| compound | system | method | mean bond length from Au to the ligand's ring N [Å] | mean bond length from Au to hydroxide [Å] | mean bond length from Au to water [Å] | number of hydrogen bonds donated to the outer waters | number of hydrogen bonds accepted from the outer waters |
|---|---|---|---|---|---|---|---|
| [Au(C$_3$H$_4$N$_2$)(OH)(H$_2$O)$_2$]2+ (solvent: water) | square planar, singlet, ligand bound by 1 ring N, protonated at ring N; ligand, in any protonation state: pyrazole | B3LYP-D4/C-PCM with 12 explicit outer waters | 2.001 | 1.951 | 2.030 | 6 | 1 |